crystal, symmetry, method, mean distance from the Gd site to its 6 nearest neighbours [Å]
GdInCl6, C2/c, rev-vdW-DF2, 2.672